{"compound": "MgHg2ZnS4", "space_group": "Pmm2", "system": "As substituting for S (next to 4 Hg), 6.25% As", "method": "GGA-PBEsol", "lattice parameter a [angstrom]": 4.006, "lattice constant b [angstrom]": 3.989, "unit-cell parameter c [angstrom]": 11.61, "mean distance between the dopant and its 4 nearest neighbours [angstrom]": 2.543, "lattice volume change on a per-atom basis [%]": 0.540}
{"compound": "AgLiNbO6Ta", "space_group": "R3", "method": "GGA-PBE", "theoretical VBM–CBM gap [eV]": 2.28}
{"compound": "TaWMo2S5Se3", "space_group": "Pm", "method": "GFN1-xTB (tight binding)", "bulk modulus B [GPa]": 54}
{"compound": "(10-10)-oriented AlCNb2 MAX phase surface", "system": "13.4 Å film", "method": "GGA-PBEsol", "average nearest-neighbor distance ⟨d_NN⟩ [angstrom]": 2.307, "separation of the film's two opposite outermost atomic planes [angstrom]": 12.06, "minimum atomic pair distance r_min [angstrom]": 2.104}
{"compound": "Co3Ir", "space_group": "Pm-3m", "method": "GGA-PBEsol", "remark": "doubtful", "ΔE_mix vs. Fm-3m Ir and Fm-3m Co [meV atom⁻¹]": 29.99}
{"compound": "PSnSr", "space_group": "P4/nmm", "method": "SevenNet-l3i5 (machine-learned potential)", "formation energy from the elements [eV atom⁻¹]": -0.76}
{"compound": "scandium tantalate", "space_group": "I41md", "method": "RPBE", "electron effective mass m* [mₑ]": 0.94}
{"compound": "Cd2Hg2MgS2Te3", "space_group": "Cm", "method": "LDA", "mixing energy relative to Cd3Hg2S2Te3 and Mg3Hg2S2Te3 in the Cm structure [meV atom⁻¹]": -24.99}
{"compound": "(10-10)-oriented copper(I) hydride surface", "space_group": "P63mc", "system": "12.2 Å film", "method": "GGA-PBEsol", "theoretical E_g^dir [eV]": 0.984}
{"compound": "TiO2-II", "space_group": "Pbcn", "system": "(001) surface, 12.2 Å film", "lab value": "TiO2 (rutile, P42/mnm): mean surface energy = 2.2 J/m² (calorimetry)", "method": "r²SCAN+rVV10", "remark": "doubtful: it includes the strain energy of another functional's geometry", "surface energy σ [J/m²]": 1.60}
{"compound": "In2AlP2Sb", "space_group": "I4mm", "system": "(100) surface, 7.4 Å film", "method": "r²SCAN", "work function φ [eV]": 4.94}
{"compound": "PtNiGe2", "space_group": "P21/m", "system": "(010) surface, 3.6 Å film", "method": "GGA-PBEsol", "density of states within about 0.2 eV of the Fermi energy [states/eV per atom]": 0.510}
{"compound": "As2SSe2", "space_group": "Cm", "system": "sheet, 1 layer", "method": "PBE+D3(BJ)", "average nearest-neighbor distance ⟨d_NN⟩ [angstrom]": 2.443, "thickness d from the bottommost to the topmost atom [angstrom]": 5.883, "lattice parameter a [angstrom]": 3.690, "lattice constant b [angstrom]": 9.169}
{"compound": "gamma-CuBr", "space_group": "F-43m", "system": "(110) surface, 11.8 Å film", "method": "revPBE+U", "remark": "doubtful: it includes the strain energy of another functional's geometry", "surface energy σ [J/m²]": -0.01}
{"compound": "Al5GaTi6", "space_group": "C2/m", "method": "PET-MAD-S 1.6 (machine-learned potential)", "minimum optical phonon frequency ω_min at the Γ point (imaginary modes negative) [1/cm]": 138.2}
{"compound": "Mo2S3Se", "space_group": "Pmn21", "system": "Cl substituting for S (site 3 of 3), 1 in 12", "method": "PBE+D3(BJ)", "lattice parameter a [angstrom]": 3.184, "lattice constant b [angstrom]": 12.31, "unit-cell parameter c [angstrom]": 5.508, "mean distance between the dopant and its 3 nearest neighbours [angstrom]": 2.523, "lattice volume change on a per-atom basis [%]": 0.284}